First-principles data

* BaCuCmO2(BO3) (P4bm): DFT-r2SCAN effective mass of holes in the a–b plane 0.43 m0